Computed values

| compound | system | functional | remark | mobile-cation height above the midplane [angstrom] |
|---|---|---|---|---|
| CuLaP2Se6 monolayer, CuInP2S6 structure type | polar-start relaxation, P pointing up | GGA-PBEsol | the same calculation in r2SCAN+rVV10 missed its lab check; another form is lower than the polar one | 1.191 |